cubic BAs [F-43m], (110) surface, 5.1 Å film
functional: PBEsol+D3
remark: doubtful: it includes the strain energy of another functional's geometry
surface energy per unit area: 2.0 J/m^2